First-principles data

When monoclinic beryllium diphosphide (P2₁/c) is calculated with WC, the theoretical smallest direct gap is 0.982 eV.
When monoclinic KMgSbBr₂Cl₄ (C2) is calculated with HSE, the theoretical smallest direct gap is 4.142 eV.
We ran B1WC on rhombohedral HgSnSe (R3m) and found that its theoretical smallest direct gap is 1.936 eV.
We ran mBJ on tetragonal Na₂LiSbSe₄ (I4̄) and found that its theoretical smallest direct gap is 2.317 eV.